{"compound": "ZnSnPb4Te6", "space_group": "P1, triclinic", "system": "neutral Pb antisite on the Te site (next to 6 Pb), 36-atom supercell, elemental reference states", "method": "PET-MAD-S 1.6 (machine-learned potential)", "energy of formation [eV]": 2.09}
{"compound": "Ir2LaGe2", "space_group": "P4/nmm, tetragonal", "system": "neutral Ge vacancy (5-fold site), 30-atom supercell, elemental reference states", "method": "DFT (PBEsol)", "energy of formation [eV]": 3.70}
{"compound": "YPdAs", "space_group": "P31m", "system": "neutral Pd vacancy, 27-atom cell, from the pure elements", "method": "mBEEF", "remark": "doubtful: it includes the strain energy of another functional's geometry", "energy of formation [eV]": 1.19}
{"compound": "GaIn3Zn4Ca2", "space_group": "P-4m2, tetragonal", "system": "neutral Ca antisite on the In site (5-fold site), 30-atom supercell, elemental reference states", "method": "r2SCAN meta-GGA", "remark": "doubtful: a reported test of magnetic order or of stability may not show what is said of it", "energy of formation [eV]": 0.64}
{"compound": "CaScGa", "space_group": "P4/nmm", "system": "neutral N interstitial, 24-atom cell, from the pure elements", "method": "vdW-DF-cx", "remark": "doubtful: it includes the strain energy of another functional's geometry", "energy of formation [eV]": -2.36}
{"compound": "NaGeCl3", "space_group": "R3c", "system": "neutral Cl vacancy, 30-atom cell, from the pure elements", "method": "DFT (PBEsol)", "energy of formation [eV]": 3.19}
{"compound": "AlGaIn2As4", "space_group": "P-4m2, tetragonal", "system": "neutral Ga vacancy, 32-atom supercell, elemental reference states", "method": "DFT-LDA", "remark": "doubtful: it includes the strain energy of another functional's geometry", "energy of formation [eV]": 3.31}
{"compound": "Ti5Ba2O9", "space_group": "P4/mmm, tetragonal", "system": "neutral Ti vacancy (6-fold site), 32-atom supercell, elemental reference states", "method": "SevenNet-l3i5 (machine-learned potential)", "energy of formation [eV]": 6.76}
{"compound": "ordered Sc0.5Al0.5N", "space_group": "Pmm2, orthorhombic", "system": "neutral N vacancy (site 6 of 6), 48-atom supercell, elemental reference states", "method": "DFT (PBEsol)", "energy of formation [eV]": 3.97}
{"compound": "Al3Ru6TaTi2", "space_group": "P-3m1, trigonal", "system": "neutral Al vacancy (site 1 of 2), 36-atom supercell, elemental reference states", "method": "r2SCAN meta-GGA", "energy of formation [eV]": 5.44}
{"compound": "RhTiAs", "space_group": "P31m, trigonal", "system": "neutral Rh vacancy, 27-atom supercell, elemental reference states", "method": "HSE06 hybrid DFT", "remark": "doubtful: it includes the strain energy of another functional's geometry", "energy of formation [eV]": 2.01}
{"compound": "PdPt6V", "space_group": "P4/mmm, tetragonal", "system": "neutral interstitial O, 32-atom supercell, elemental reference states", "method": "HSE06 hybrid DFT", "remark": "doubtful: it includes the strain energy of another functional's geometry", "energy of formation [eV]": 3.37}